α-cristobalite SiO2(101) with 4.9 single silanols per nm², etch step (*NH)SiF2(CH3) + HF(g) + NH3(g) → *NH2 + NH3(g) + SiF3(CH3)(g) (HF breaking the last Si-N back bond, with NH3 as the proton's relay), 1.63 nm² cell / HSE06-D3(BJ)//r2SCAN+rVV10 (remark: r2SCAN+rVV10 missed its lab check on barriers; a better way to the gas may need less; a lower path may exist; a proton is already shared or passed in the adsorbed state) / effective activation energy Ea,eff (largest rise from any state to any subsequent state, desorption included) 1.32 eV
theta-aluminum(III) oxide, aluminum vacancy (V_Al), Al site, CN = 4 (O), d_avg = 1.77 Å, M = 2 μB (q = -1), 1 μB (q = -2), metastable at q = -1 / r2SCAN + one-dimensional multiphonon theory with HSE06 coupling (remark: from an extrapolated curve; near or past the s-wave limit, so it only shows fast capture; depends on where the coupling is taken; such values missed their lab check badly, and real capture can be far faster) / direct MPE hole capture cross section at room temperature (initial charge -2) 1.5e-12 cm²
Si(001) with an overlayer of Si₂N₂O, Si atom (bonded to 2 O at 1.58 to 1.66 Å and 2 N at 1.72 to 1.87 Å; 2.5 Å from the defect's centre; 1.4 Å into the amorphous Si2N2O from the interface) at a Si dangling bond (backed by two N and one O) (charge +1; 3.6 Å into the amorphous Si2N2O from the interface) in a stack / HSE06 ΔSCF (remark: atoms' shifts narrowly missed their lab check; one small model of the interface; the frozen core made Si's shifts 12% too large in test molecules) / ΔBE (Si 2p, same atom, with defect minus without) 1.29 eV
amorphous In-Ga-Zn-O (In:Ga:Zn = 2:1:3), Zn atom (bonded to 4 O; 3.16 Å from the defect) at an O vacancy with one H 2.2 Å away (charge -1; as H on metal; the missing O was bonded to 1 Ga and 2 Zn; the metals nearest to the vacant site are In at 1.6 Å, In at 1.8 Å, Ga at 2.5 Å, Zn at 2.6 Å and Zn at 3.2 Å) / r2SCAN (remark: such values missed their lab check; a learned potential made the glass; the structure isn't a minimum in HSE06; metals trap two of the electrons, and in HSE06 such forms are almost never as stable as charge +1; includes a lasting rearrangement of the glass) / ⁶⁷Zn NQCC (C_Q) 20.4 MHz / η (EFG) 0.57
bare (110)-oriented molybdenum surface, ordered monolayer of the phosphonic acid C6H2F5O3P (R-PO(OH)2 → RPO3H* + ½ H2, R = pentafluorophenyl), Γ = 2.86 molecules nm⁻², 1/cell / rev-vdW-DF2 (remark: this kind of calculation missed its lab check; such tilts were far too large) / θ_tilt of the chains (vs surface normal) 39 deg
amorphous GaZnO_x (Ga/Zn = 2/1), O atom (bonded to 2 Ga and 1 Zn at 1.82 to 2.03 Å), non-defective cell, melt-quench realization 7 / r2SCAN (remark: such values missed their lab check; a learned potential made the glass) / ¹⁷O C_Q 5.39 MHz / η (EFG) 0.26
the aqueous cleavage of the Ge-O bond of GeH(SiH3)2-OH (a cluster model of SiGe) by water, 3 further explicit waters, in pure water, associative path / PBE0-D3(BJ)/SMD//B3LYP-D4 (remark: this method missed its lab check; the change with temperature is unreliable) / log₁₀(k_TST/s⁻¹) per bond (pure H₂O, 80 °C) -3.3 / log₁₀(k_TST/s⁻¹) per bond (pure H₂O, 160 °C) -1.8
ring cleavage of surface-bound cyclo[CCCHCH(O)CH] to give the open-chain species CHCCCHCHO* on Ir(100) / RPBE//rev-vdW-DF2 / ETS − EIS, with the adsorbed reactant as initial state 0.94 eV
TiN(111)–monoclinic HfO₂(001)–TiN(111) sandwich structure, O atom (bonded to 3 Hf at 2.02 to 2.20 Å; 2.4 Å from the defect's centre; 3.2 Å into the monoclinic HfO2(001) from the electrode's outer plane) at an O vacancy (0.9 Å outside the electrode's outer plane) in a stack / LAK ΔSCF on r2SCAN geometries (remark: atoms' shifts narrowly missed their lab check; one small model of the interface) / ΔBE (O 1s, same atom, with defect minus without) 0.08 eV
bare Pt(111), Cl atom (bonded to 3 Pt of the surface) of adsorbed atomic Cl, coverage 0.94 per nm² / RPBE ΔSCF on r2SCAN+rVV10 geometries (remark: not checked against measurements) / ΔBE(Cl 2p3/2) vs. Cl bonded to H in HCl(g) (adsorbate-free surface work function Φ added) -3.28 eV
adsorbed SiH₃SiH₂ on the silicon-terminated (110) surface of Mo₃Si already bearing 3.7 PF₃ per square nanometer, surface cell area 1.35 nm² / RPBE//rev-vdW-DF2 (remark: the same calculation in rev-vdW-DF2 missed its lab check on clean surfaces; the layer rearranges into a higher form than its reference, and a lower one may exist; an adsorbate has partly split) / shift in adsorption energy vs. the clean surface (positive if weaker) 1.22 eV
a Ga vacancy near the interface of Si3N4 on the polar faces of Al0.25Ga0.75N, 5.8 Å into the Al0.25Ga0.75N from interface 1, the metal face, (0001), of Al0.25Ga0.75N against Si3N4, at a site bonded to 4 N, Fermi level at the VBM of Al0.25Ga0.75N, against α-Ga / HSE06 (remark: one site in one model; the defect moves or rebonds away from this site; a hybrid's energy for a metal is a doubtful reference; not checked against measurements) / E^f (q = +4) 3.98 eV / E^f (q = +3) 4.20 eV / E^f (q = +2) 5.40 eV
Si(100)-(2×1):H surface (initially one H per dimer atom) with HF added at a coverage of 3.4 nm⁻², recoil ejection of H from the surface, H atom 1.92 Å below the topmost atom, with 1 H-Si bond to the surface, recoil along the outward surface normal, 1.18 nm² cell, 0 K / RPBE on r2SCAN geometries (remark: the same calculation in r2SCAN missed its lab check on differences between elements' cohesive energies) / vertical dissociation energy for removing a neutral hydrogen atom at fixed geometry 3.34 eV
wurtzite Al₀.₆₇Sc₀.₃₃N carrying Hf on the cation sublattice at 8.33% site occupancy and C on the anion sublattice at 8.33% site occupancy, fully relaxed, single Al₂₈Sc₁₆Hf₄C₄N₄₄ SQS / HSE06 (remark: this method missed its lab check) / calculated energy band gap (counting any defect levels) 3.2 eV
amorphous phase of MgSiO₃, one H2O molecule, solute at rest in its lowest-energy site in one amorphous cell, centred 2.52 Å from the nearest atom of the solute-free host, minimum solute–host separation r(H–O) = 1.73 Å / r2SCAN+rVV10 (remark: a learned potential made the glass; for the intact gas, which may also react with the glass) / maximum guest harmonic frequency in the frozen-host approximation 3570 cm^-1 / 2nd highest harmonic frequency of the guest (host atoms fixed) 3080 cm^-1 / 3rd largest harmonic wavenumber of the guest species with the host immobilized 1600 cm^-1 / 4th highest harmonic frequency of the guest (host atoms fixed) 920 cm^-1 / 5th highest harmonic frequency of the guest (host atoms fixed) 790 cm^-1 / 6th highest harmonic frequency of the guest (host atoms fixed) 640 cm^-1
monoclinic hafnium(IV) oxide (P2₁/c), titanium–hydrogen defect pair (Ti_Hf–Hᵢ), total spin moment of 0 μB in the -1 charge state and 1 μB in the -2 charge state, with a metastable structure in the -2 charge state / HISS (remark: one charge is never the lowest (negative U); the pair isn't bound at some charges; the host also self-traps holes; such values missed their lab check) / vertical emission energy for radiative capture of a hole by the defect in charge state -2 2.92 eV / Franck-Condon photoionization energy for hole release from charge -1 6.09 eV
antipolar orthorhombic (Pbca) Hf₀.₅Zr₀.₅O₂ doped with 6.25 cat.% Ba, charge-compensated by oxygen vacancies on 3.12% of the O sites, lattice-matched to the polar phase's (111) plane under +2% biaxial strain, own minimum-energy orientation, cation disorder from a single Hf₁₅Zr₁₅Ba₂O₆₂ SQS / r2SCAN+rVV10 / effective coordination of O atoms 3.2 / mean O bond length 2.145 Å
gaseous BCl2(NC4H8), name: dichloro(pyrrolidino)borane / CCSD(T)//ωB97X-D3(BJ) (remark: not checked against measurements; the ion is at best metastable; a dipole-bound anion wouldn't show in this basis) / AEA -0.62 eV
H₃PO₄-induced splitting of the Si–N bond in a water-solvated silicon nitride cluster (Si(NH₂)₂(OH)-NHSiH₃), no additional explicit H2O molecules, 1 mol/L etchant, associative route / PBE0-D3(BJ)/SMD//B3LYP-D4 (remark: this method missed its lab check; the vibrations don't confirm a saddle) / Gibbs energy ΔG of transition state 2 (transfer of hydrogen) relative to the infinitely separated reactants at 25 °C -39.6 kJ mol⁻¹
niobium diboride (P6/mmm), interstitial oxygen (Oᵢ) diffusion, along [001], the slowest diffusion direction / r2SCAN + harmonic transition-state theory (remark: not checked against measurements; the real crystal is probably full of vacancies, unlike this ideal one; most of the impurity would be trapped at vacancies, so a measured diffusivity would be lower) / log10 of the diffusion coefficient in m²/s at 100 °C -24.2 / log10 of the diffusion coefficient in m²/s at 400 °C -16.2 / log10 of the diffusion coefficient in m²/s at 800 °C -12.4 / activation energy for diffusion from the Arrhenius slope at 400 °C 1.34 eV / log₁₀ of the diffusivity prefactor in m²/s at 400 °C -6.2
rhombohedral yttrium oxide fluoride, yttrium-site chromium (Cr_Y) / r2SCAN / r_min(Cr–O), charge state q = +3 1.63 Å / distance of the Cr atom from the lattice site, charge +3 0.75 Å / r_min(Cr–O), charge state q = +2 1.68 Å / distance of the Cr atom from the lattice site, charge +2 0.70 Å / r_min(Cr–O), charge state q = +1 1.78 Å / distance of the Cr atom from the lattice site, charge +1 0.60 Å
hydroxylated monoclinic ZrO₂(1̄11) surface (4.5 bridging OH/nm²), surface Zr atom (bonded to 6 O, and to F of the adsorbate; 1.2 Å below the adsorbate-free surface's top heavy atom) beside reacted CF2 (split into CHFO (with OH from the slab, on Zr) and F (on Zr)), adsorbed at a surface density of 0.75 × 10¹⁴ per cm² / HSE06 ΔSCF on r2SCAN+rVV10 geometries (remark: its lab check passed, but had no case like this; its calibration, in a metal, may not carry over; other products may be lower; less sure for a transition metal in a compound) / Zr 3d5/2 BE (vs. E_vac of the adsorbate-free surface, one-point calibration to experiment) 186.41 eV
adsorbed cyclo[C(CH₂CH₃)(SiI)CHCHCHCH] on Ni–Si-terminated NiSi(010) (lattice setting b < a < c) / rev-vdW-DF2 (remark: this method missed its lab check; some starts fell apart, so it may be short-lived) / formation energy ΔEf with respect to gaseous CH₄, SiH₄, HI and H₂ 3.70 eV
hexagonal lanthanum sesquioxide (P3̄m1), aluminum–vacancy defect pair (Al_La–V_O), charge -2, spin 1, on the O site with 4 La at a mean 2.39 Å, about C1 symmetry, nucleus: La with 6 O at 2.38 to 2.85 Å, 3.92 Å from the atom with the most spin / HSE06 (remark: hardly checked against measurements for such a metal; the ground state is unsure; probably depends on the cell's size; the orbital term is left out, and may be large; the isotropic part lacks core polarization) / ¹³⁹La Fermi contact hyperfine coupling 34.8 MHz / b(¹³⁹La) (A∥ = a_iso + 2b) 6.98 MHz
N on O's site with added H near the interface of amorphous HfO2 on amorphous InGa3Zn2O8, 0.6 Å into the amorphous InGa3Zn2O8 from interface 1 / HSE06 (remark: one site in one model; the passivant doesn't stay bonded at the defect) / net spin polarization N↑ − N↓ in charge state +1 1 μ_B / largest local magnetic moment by Hirshfeld analysis, on N, charge state +1 0.80 μ_B
anatase titanium(IV) oxide (I4₁/amd), oxygen-site nitrogen (N_O), total spin moment of 2 μB in the +3 charge state and 1 μB in the +2 charge state, with a metastable structure in the +3 charge state / DD-r2SCAN (remark: one charge is never the lowest (negative U); the host also self-traps holes; such values missed their lab check) / Franck-Condon photoionization energy for hole release from charge +3 3.11 eV
amorphous In-Ga-Zn-O (In:Ga:Zn = 1:1:2), O atom (bonded to 1 In and 3 Zn; 3.83 Å from the defect) at interstitial H (charge -1; as a hydroxyl; nearest metals Zn at 2.5 Å, Zn at 2.6 Å, Ga at 2.7 Å, In at 2.9 Å and Zn at 3.0 Å) / r2SCAN (remark: such values missed their lab check; a learned potential made the glass; metals trap two of the electrons, and in HSE06 such forms are almost never as stable as charge +1; includes a lasting rearrangement of the glass) / ¹⁷O C_Q 2.34 MHz / η (EFG) 0.49
MoF₆(ads) → MoF₅(ads) + F(ads) on tetragonal MoSi₂(112) (Si termination, F precoverage 7.3 nm⁻²), surface cell area 1.24 nm² / harmonic transition-state theory on r2SCAN+rVV10//rev-vdW-DF2 (remark: the same calculation in rev-vdW-DF2 missed its lab check on clean surfaces' barriers; the surface itself rearranges; the layer rearranges into a higher form than its reference, and a lower one may exist; may include a further rebuilding of the surface; the saddle is mainly another motion than the bond's breaking; may be too fast, as any rise to the separated fragments isn't counted) / log10 of the forward rate constant in s⁻¹ at 200 °C 10.6 / log10 of the forward rate constant in s⁻¹ at 300 °C 10.9 / log10 of the forward rate constant in s⁻¹ at 400 °C 11.2
unmodified TiN (100) surface, ordered monolayer of the phosphonic acid C11H26NO3P (R-PO(OH)2 → RPO3H* + ½ H2, R = 11-aminoundecyl), Γ = 3.2 molecules nm⁻², 2/cell / rev-vdW-DF2 (remark: this kind of calculation missed its lab check) / z_max(molecules) − z_max(uncoated surface), excluding H atoms 11.4 Å
initially bare diamond(100), with symmetric dimers (2×1), after adsorbing 7.9 Cl per nm², removal of one surface atom as CCl2(g), 1.01 nm² cell / r2SCAN+rVV10 (remark: not checked against measurements; an upper bound; its electronic state is in doubt; r2SCAN+rVV10's magnetism here may be an artefact) / energy cost of removal at the easiest site found, with any ligands abstracted from the surface 8.16 eV
ZrSiO4 (I41/amd), vacancy of O next to a vacancy of Si, charge -3, spin 1/2, about Cs symmetry, nucleus: Si with 4 O at 1.62 Å, 3.65 Å from the atom with the most spin / DD-PBE0 on HSE06 geometries (remark: the isotropic part lacks core polarization) / isotropic HFCC of ²⁹Si -20.7 MHz / axial spin-dipolar term b of the ²⁹Si A-tensor (A∥ = a_iso + 2b) -1.04 MHz
supported Ag_4 cluster on bare RuO₂(110), adsorbed without reacting with the surface / r2SCAN+rVV10 (remark: this method missed its lab check; the slab's magnetism may be an artefact) / energy of the heaped or upright form relative to the flat-lying form 0.48 eV